Within ωB97M-V/SMD//B3LYP-D4, aqueous Ga-P scission with OH⁻ as the etching species (Ga(OH)2(H2O)-PH2 cluster for GaP) (3 additional explicit water molecules, 1 M etchant, hydrolysis) (remark: this method missed its lab check; the metal has fewer neighbors than in many solids, so may react far more easily than its film; the metal may hold too few waters; ωB97M-V's barriers on metals are below measured ones) is found to have a gas-phase electronic part of the Gibbs energy barrier at 25 °C of 94.8 kJ/mol, a continuum solvation part of the Gibbs energy barrier at 25 °C of 1.7 kJ/mol, a zero-point part of the Gibbs energy barrier at 25 °C of -6.4 kJ/mol, a thermal enthalpy part of the Gibbs energy barrier at 25 °C of -0.3 kJ/mol and an entropic (-TΔS) part of the Gibbs energy barrier at 25 °C of -0.7 kJ/mol.